formula; symmetry; functional; highest phonon frequency [cm-1]; highest longitudinal phonon frequency at gamma [cm-1]; mean phonon frequency [cm-1]; Debye temperature of the mean phonon frequency [K]; widest phonon gap [cm-1]; zero point energy [meV/atom]
Rb2CrF6; Fm-3m; r²SCAN+U; 671; 671; 246; 471; 145; 45.7